Calculated properties

formula  symmetry  case  functional  mean distance to the closest neighbouring atom [Å]  distance between the top and bottom atomic planes of the slab [Å]  minimum nearest-neighbour distance [Å]
Ta2AuAl  P4/mmm  (110) surface, 6.0 Å film  r²SCAN  2.801  4.104  2.773
SrYSe2F(101) surface  P4/nmm  7.8 Å film  HSE06  2.592  6.513  2.328
AgAl6(11-20) surface  R-3m  7.2 Å film  r²SCAN  2.744  5.810  2.715
MgScHfFe(110) surface  P4mm  10.8 Å film  r²SCAN  2.684  9.124  2.425
Ta4Al5  I4/mmm  (100) surface, 8.8 Å film  r²SCAN  2.764  7.393  2.725
MgPdGa(10-10) surface  P-62m  21.3 Å film  r²SCAN  2.650  19.30  2.543
CoPd2(100) surface  C2/m  9.7 Å film  GGA-PBEsol  2.485  8.952  2.404
Sn4PSe3  I4/mmm  (100) surface, 8.7 Å film  r²SCAN  2.790  5.785  2.467